DFT results

Q: What does r2SCAN+rVV10 give for the reaction Hf(NMe2)4 → C8H23HfN4* + H* (by C-H scission; Hf(NMe2)4 = tetrakis(dimethylamido)hafnium) at a full inhibitor layer of (dimethylamino)trimethylsilane (bound by SiMe3(NMe2) → SiC5H14N* + ½ H2; 2.2 per nm²), less one molecule per cell, on bare Ru(10-10) slab (0.92 nm² cell) (remark: r2SCAN+rVV10's magnetism here may be an artefact)?
A: The interatomic distance between the reacting carbon and hydrogen atoms at the transition state is 1.55 Å, the interatomic distance between the reacting hydrogen and ruthenium atoms at the transition state is 1.73 Å and the interatomic distance between the reacting carbon and ruthenium atoms at the transition state is 2.30 Å.

Task: estimate the r2SCAN+rVV10 result for the reaction Hf(OiPr)4 → C12H27HfO4* + H* (by C-H scission; Hf(OiPr)4 = tetraisopropoxohafnium) at a full inhibitor layer of butanethiol (bound by BuSH → C4H9S* + ½ H2; 6.1 per nm²), less one molecule per cell, on bare W(110) slab (1.48 nm² cell) (remark: the reference layer relaxed to a lower form).
Answer: interatomic distance between the reacting carbon and hydrogen atoms at the transition state 1.64 Å, interatomic distance between the reacting hydrogen and tungsten atoms at the transition state 1.84 Å and interatomic distance between the reacting carbon and tungsten atoms at the transition state 2.60 Å

Q: What does r2SCAN+rVV10 give for the reaction Ru(EtCp)2 → C14H17Ru* + H* (by C-H scission; Ru(EtCp)2 = bis(ethylcyclopentadienyl)ruthenium) at a full inhibitor layer of 1,2-ethanedithiol (bound by ethanedithiol → C2H5S2* + ½ H2; 6.1 per nm²), less one molecule per cell, on bare Cu(111) slab (1.48 nm² cell) (remark: the inhibitors move aside, over an unknown barrier; the reference layer relaxed to a lower form)?
A: The interatomic distance between the reacting carbon and hydrogen atoms at the transition state is 1.86 Å, the interatomic distance between the reacting hydrogen and copper atoms at the transition state is 1.62 Å and the interatomic distance between the reacting carbon and copper atoms at the transition state is 2.25 Å.